When the reaction In(C2H5)* + F* + Zn(C2H5)2(g) → In(C2H5)2* + ZnF(C2H5)(g) at a top In atom (originally bonded to 6 F) on InF3 surface with (01-12) orientation (1.17 nm² cell) is calculated with HSE06-D3(BJ)//r²SCAN+rVV10 (remark: not checked against measurements; a state may be metastable), the reaction energy ΔE for taking up the ligand is 0.80 eV.
When the reaction Mo(MeCp)(CO)2(NO) → Mo(MeCp)(CO)(NO)* + CO* (Mo(MeCp)(CO)2(NO) = dicarbonyl(methylcyclopentadienyl)(nitrosyl)molybdenum) on clean Pt(111) (1.07 nm² cell) is calculated with r²SCAN+rVV10 (remark: its electronic state is in doubt), the dTS(Mo–C) of the bond cleaved in the reaction is 2.63 Å, the minimum possible magnitude of the transition state's imaginary frequency is 201 cm^-1 and the ZPE correction to ETS (reference: separated reactants) is -0.02 eV.
When a 3-layer stack of GaSe in AbbA CaaC AbbA stacking (sites lettered from the bottom, anions in capitals) is calculated with r²SCAN+rVV10 (remark: not checked against measurements), the interlayer binding energy per interface is 14.96 meV/Å², the potential step (top vacuum minus bottom vacuum) is 0.0 mV and the 2D electric polarization along the upward surface normal is 0.000 pC/m.
We ran transition-state theory on CCSD(T)//PBE0-D3(BJ) on the gas-phase reaction Ge(iBu)Cl3 → GeHCl3 + Me2C=CH2 (remark: not checked against measurements) and found that its base-10 logarithm of the high-pressure limiting rate constant (in s⁻¹) at 200 °C is -22.0, its base-10 logarithm of the high-pressure limiting rate constant (in s⁻¹) at 300 °C is -15.9 and its base-10 logarithm of the high-pressure limiting rate constant (in s⁻¹) at 400 °C is -11.5.
When gaseous AlI (name: aluminium monoiodide) is calculated with r²SCAN-D4//ωB97X-D3(BJ) (remark: not checked against measurements), the EA_vert is 0.48 eV, the electron affinity E(optimized neutral) − E(optimized anion) is 0.64 eV and the E(neutral) − E(anion) at the anion's equilibrium geometry is 0.68 eV.
We ran scalar-relativistic ωB97M-V on a two-atom system of uncharged Ar and Sb in free space (lowest electronic state found, classical scattering by the repulsive part of the potential, by centre-of-mass energy) (remark: not checked against measurements) and found that its momentum-transfer cross section at 100 eV is 4.72 Å², its momentum-transfer cross section at 300 eV is 2.76 Å², its momentum-transfer cross section at 1000 eV is 1.40 Å² and its momentum-transfer cross section at 3000 eV is 0.682 Å².
When the reaction N-H* + Ru(tmm)(CO)3 → N-Ru(CO)3(tmm·H)* (Ru(tmm)(CO)3 = tricarbonyl(trimethylenemethane)ruthenium) on amorphous Si3N4 functionalized with fluorine at 4.3 atoms/nm² and NH at 4.3 groups/nm² (1.16 nm² cell) is calculated with ωB97M-V//r²SCAN+rVV10 (remark: r2SCAN+rVV10 missed its lab check on barriers; its edge-sharing tetrahedra may be unusually reactive; one patch of a glass that a learned potential made; the saddle may be that of another motion; the slab has a lower form), the energy barrier with respect to the adsorbed state is 1.67 eV and the ΔE‡ relative to the separated reactants is 0.94 eV.
When (111) cleavage through a layer of substitutional Pb on Cu sites in copper (Fm-3m) (4.52 Pb per nm² or 1 per 4 primitive cells of the plane, neutral cell, cut between atomic planes 2.06 Å apart) is calculated with r²SCAN (remark: this method missed its lab check), the change in relaxed cleavage energy per lead atom (energy of segregation from the crystal to the cleaved surface, negative means embrittlement) is -2.60 eV and the relative change in relaxed W_sep vs. the pure crystal is -59.9 %.
We ran BEEF-vdW on rescaled rev-vdW-DF2 geometries on Ru substituting for one Rh atom in the first layer of the Rh(110) surface (remark: the same calculation in rev-vdW-DF2 missed its lab check on pure metals) and found that its substitution energy of Ru for Rh relative to bulk Ru and bulk Rh is 0.43 eV and its segregation energy E_seg with respect to the same type of site at a depth of 5.2 Å (negative if this site is favoured) is 0.39 eV.
We ran PBEsol ΔSCF on r²SCAN+rVV10 geometries on a B atom (bonded to 3 Cl, and to N of the surface) of intact adsorbed BCl3 on Si(100)-(2×1) with every dimer capped by one NH2 and one H, the NH2 groups aligned on one side of the row (coverage 0.85 per nm²) (remark: its lab check passed, but had no case like this) and found that its B 1s binding energy (referenced to the vacuum level of the adsorbate-free surface, calibrated to one measured line) is 196.90 eV.
When gaseous GaH(OEt)⁺ (singlet, cation of: ethoxohydridogallium) is calculated with ωB97X-D3(BJ), the zero-point vibrational energy is 2.112 eV.
When the gas-phase dissociative electron attachment e⁻ + SiMe3(NHMe) → SiMe2(NHMe) + CH3⁻ is calculated with ωB97M-V//ωB97X-D3(BJ) (remark: not checked against measurements), the reaction threshold energy from thermochemistry at 0 K is 3.91 eV.
We ran scalar-relativistic Hartree-Fock on a system of two uncharged Cu atoms in free space (lowest electronic state found, relative to the separate atoms) (remark: not checked against measurements) and found that its interaction energy at a separation of 0.6 Å is 682.7 eV, its interaction energy at a separation of 0.7 Å is 405.4 eV, its interaction energy at a separation of 0.8 Å is 243.8 eV, its interaction energy at a separation of 0.9 Å is 146.4 eV, its interaction energy at a separation of 1 Å is 89.37 eV and its interaction energy at a separation of 1.1 Å is 56.30 eV.
We ran transition-state theory on r²SCAN+rVV10 on Mo(CO)6 adsorbed on a full inhibitor layer of butyltrihydroxysilane (bound by Si(nBu)(OH)3 + OH* → SiC4H11O3* + H2O; 3.6 per nm²), less one molecule per cell, on amorphous Al2O3 with 7.2 OH per nm² (1.11 nm² cell) (remark: not checked against measurements; one patch of a glass that a learned potential made; the reference layer relaxed to a lower form; the slab has a lower form; with estimated vibrations) and found that its Ea(molecular desorption, 250 °C) in the Arrhenius rate law is 0.61 eV, its log₁₀ of the Arrhenius prefactor for desorption of the intact molecule, in s⁻¹, at 250 °C is 16.4, its common logarithm of k_des in s⁻¹ for the molecularly adsorbed species leaving intact at 150 °C is 9.2, its common logarithm of k_des in s⁻¹ for the molecularly adsorbed species leaving intact at 250 °C is 10.6 and its common logarithm of k_des in s⁻¹ for the molecularly adsorbed species leaving intact at 350 °C is 11.5.
We ran rev-vdW-DF2 on C2H4 on Ru(10-11) and found that its vibrational zero-point energy change accompanying adsorption is -0.01 eV, its net charge of the adsorbed species by Bader analysis is -0.32 e, its ΔΦ upon adsorption (1 adsorbate per 0.93 nm²) is -0.52 eV and its highest-frequency harmonic mode of the adsorbate is 3057 cm^-1.
When a Si atom (bonded to 1 H at 1.48 Å and 3 Si at 2.35 to 2.38 Å; 0.6 Å into the Si from the Si/SiO2 interface at the channel's lower face) in a stack of Al2O3-on-SiO2 dielectric stack on the (001) surface of silicon is calculated with HSE06 ΔSCF (remark: atoms' shifts narrowly missed their lab check; one small model of the interface; the frozen core made Si's shifts 12% too large in test molecules), the Si 2p core-level shift with respect to the mean binding energy in the silicon interior is -0.05 eV.
When gaseous InCl(OH) (name: chloro(hydroxo)indium) is calculated with ωB97M-V//ωB97X-D3(BJ) (remark: not checked against measurements), the vertical ionization energy is 8.90 eV, the ionization energy (adiabatic) is 7.90 eV, the EA_vert is 2.31 eV, the electron affinity E(optimized neutral) − E(optimized anion) is 2.94 eV and the E(neutral) − E(anion) at the anion's equilibrium geometry is 3.42 eV.
When an O atom (neighbours Ga at 1.84 Å (which has 4 O), Ga at 1.87 Å (5 O), Zn at 1.92 Å (4 O)) in a-InGaZnO (In:Ga:Zn = 1:3:6) (defect-free, quenched sample 4, 1 eV broadening, energy scale calibrated to ZnO's measured peak) is calculated with r²SCAN with a full core hole (remark: such values missed their lab check; a learned potential made the glass), the photon energy at which the O K-edge absorption cross section first reaches 0.25 Mb is 532.73 eV, the O K-edge XAS intensity-weighted average energy (IWAE, 528–548 eV) is 538.69 eV, the O K-edge NEXAFS peak position (1st of 2) is 537.4 eV and the photon energy of O K-edge absorption peak 2 of 2 is 542.4 eV.
We ran r²SCAN-D4/SMD//B3LYP-D4 with 12 explicit outer waters on the acid dissociation [Nb(C4H4O6)(OH)3(H2O)] ⇌ [NbO(C4H4O6)(OH)2]⁻ + H2O + H⁺ in aqueous solution (ligand, in any protonation state: L-tartrate) (remark: the same calculation in ωB97M-V/SMD missed its lab check; the method's mean absolute error on like measurements is 2.6 log units) and found that its acid dissociation exponent at 25 °C is 3.2.
When the gas-phase dissociative ionization e⁻ + MoCl3(PMe3)2 → MoCl2(PMe3)2 + Cl⁺ + 2 e⁻ is calculated with PBE0-D3(BJ)//ωB97X-D3(BJ) (remark: not checked against measurements; a ground state's spin is unsure), the reaction threshold energy from thermochemistry at 0 K is 16.62 eV.
When gaseous SiMe2(NHSiMe3) (name: dimethyl(trimethylsilylamido)silicon) is calculated with binary-encounter-Bethe (BEB) theory on Hartree-Fock orbitals with an ωB97M-V threshold (remark: not checked against measurements), the maximum total EI cross section is 23.2 Å² and the electron energy at which the ionization cross section peaks is 70 eV.
When the fluorine-containing Σ75 asymmetric boundary (3 -4 0)/(2 -11 10) (52.2° misorientation) in RuAl (CsCl type) (lowest arrangement found, 3.0 solute atoms per nm²) is calculated with GGA-PBEsol (remark: not checked against measurements; the solute changed the boundary's structure), the mean E_seg per solute atom (vs. most stable site in bulk RuAl, negative = bound) is -3.69 eV.
We ran RPBE on the Al vacancy on Al-terminated D513 Cu2Al3(0001) (ideal cut) (remark: not checked against measurements; another, rearranged cut of this plane is lower; this ideal face wouldn't be stable in equilibrium) and found that its effective formation energy at 300 °C relative to the stoichiometric bulk crystal is 1.11 eV.
When CaAg (Cmcm) (r2SCAN structure, axes a < c < b) is calculated with GGA-PBEsol, the Sharvin conductance per unit area through the (001) plane is 0.631 ×10¹⁵ S/m², the Sharvin conductance per unit area through the (100) plane is 0.419 ×10¹⁵ S/m², the Sharvin conductance per unit area through the (010) plane is 0.479 ×10¹⁵ S/m², the Sharvin conductance per unit area through the (110) plane is 0.437 ×10¹⁵ S/m², the Sharvin conductance per unit area through the (101) plane is 0.579 ×10¹⁵ S/m² and the Sharvin conductance per unit area through the (011) plane is 0.621 ×10¹⁵ S/m².
We ran LAK on r²SCAN geometries on an O atom (bonded to 4 In at 2.09 to 2.28 Å) in a-InZnO (In:Zn = 5:1) (defect-free, quenched sample 2) (remark: such values missed their lab check; a learned potential made the glass; the sign means little, as η is near 1) and found that its C_Q(¹⁷O) is -2.87 MHz.
We ran r²SCAN+rVV10 on a freestanding (101)-oriented ZrO2 thin film 8 cation layers thick, cut from the ferroelectric orthorhombic Pca2_1 phase (polar axis c, at -3% biaxial strain, with 1 × (OH⁻ added on the positive face and H⁺ added on the negative face) per 35 Å² cell) (remark: not checked against measurements) and found that its interlayer relaxation between cation layers 1 and 2 relative to the bulk (numbered from the positive polar surface) is -7.5 %, its interlayer relaxation between cation layers 2 and 3 relative to the bulk (numbered from the positive polar surface) is -1.5 %, its interlayer relaxation between cation layers 3 and 4 relative to the bulk (numbered from the positive polar surface) is 0.1 %, its interlayer relaxation between cation layers 4 and 5 relative to the bulk (numbered from the positive polar surface) is 0.1 %, its interlayer relaxation between cation layers 5 and 6 relative to the bulk (numbered from the positive polar surface) is -1.2 % and its interlayer relaxation between cation layers 6 and 7 relative to the bulk (numbered from the positive polar surface) is 4.1 %.
We ran r²SCAN+rVV10 + transition-state theory with a kT/h prefactor on a Si dangling bond (backed by three O) near the interface of SiO2 on Si(001) (model 2) (2.6 Å into the amorphous SiO2 from interface 1, total charge 0, reaction: Si• + NH3 → Si-NH2 + H) (remark: one path at one site in one model; the released atom ends up bonded, not free; an end point may not be fully relaxed; a higher saddle may be missing; more than one step, with one saddle converged; not checked against measurements) and found that its log10 of the zero-point-energy-corrected forward reaction frequency in Hz (s⁻¹) at 125 °C is 5.9 and its log10 of the zero-point-energy-corrected forward reaction frequency in Hz (s⁻¹) at 400 °C is 9.0.
We ran transition-state theory on r²SCAN+rVV10 on the reaction Ru(EtCp)2 → Ru(EtCp)* + EtCp* (Ru(EtCp)2 = bis(ethylcyclopentadienyl)ruthenium) at a full inhibitor layer of ethanol (bound by EtOH → C2H5O* + ½ H2; 6.7 per nm²) on clean W(110) (1.48 nm² cell, gas at 10 Pa) (remark: not checked against measurements; from a constrained structure, not a true saddle; the final products' energy is unknown; the inhibitors move aside, over an unknown barrier; with estimated vibrations) and found that its common logarithm of the net per-site reaction rate in s⁻¹ at 150 °C, competition from other reactions ignored is -80.0, its common logarithm of the net per-site reaction rate in s⁻¹ at 250 °C, competition from other reactions ignored is -65.1 and its common logarithm of the net per-site reaction rate in s⁻¹ at 350 °C, competition from other reactions ignored is -54.9.
When P-doped Ge (Fd-3m, 3.4×10²⁰ cm⁻³, 0.781 at.% substitutional P) (periodic array of neutral dopants, at the undoped r2SCAN lattice, no spin-orbit coupling, conduction band edge taken at L) is calculated with TASK on r²SCAN geometries (remark: not checked against measurements), the no. of mobile electrons per dopant atom is 1.
When SiF adsorbed on Mo(110) already carrying 14.3 Si adatoms per square nanometre (1.12 nm² cell) is calculated with optB88-vdW//rev-vdW-DF2 (remark: the same calculation in rev-vdW-DF2 missed its lab check on clean surfaces), the formation energy w.r.t. HF(g) + SiH4(g) + H2(g) is -1.31 eV and the shift in adsorption energy vs. the clean surface (positive if weaker) is 1.31 eV.
When random substitution of nitrogen by chlorine in ditungsten nitride (I41/amd) (3.1 per 100 lattice sites, or 9% of the N sites) is calculated with GGA-PBEsol (remark: a cell changed shape, which a film might not allow), the minimum interatomic distance r_min for Cl-Cl pairs is 2.62 Å, the minimum Cl–N nearest-neighbor distance is 2.55 Å, the minimum Cl–W nearest-neighbor distance is 2.22 Å, the minimum interatomic distance r_min for N-N pairs is 2.62 Å, the minimum N–W nearest-neighbor distance is 1.98 Å and the minimum interatomic distance r_min for W-W pairs is 2.51 Å.
When a freestanding (011)-oriented HfO2 thin film 8 cation layers thick, cut from the ferroelectric orthorhombic Pca2_1 phase (polar axis c, with 4 H2O taken up on each face and 1 × (H⁺ taken off on the positive face and H⁺ added on the negative face) per 37 Å² cell) is calculated with r²SCAN+rVV10 (remark: not checked against measurements), the mean M–(μ_3-O) bond distance on the face with negative bound charge is 2.10 Å, the mean QTAIM charge of O coordinated by 3 cations at the negative-polarization surface is -1.31 e, the average M–OH bond length for OH attached to 1 metal center at the P− surface is 2.13 Å, the mean atoms-in-molecules (AIM) charge of OH linked to 1 cation on the negatively poled face is -0.68 e, the mean metal–OH distance for OH bonded to 2 metal atoms at the negative polar face is 2.19 Å and the average Bader charge of OH coordinated to 2 cations on the negatively polarized surface is -0.70 e.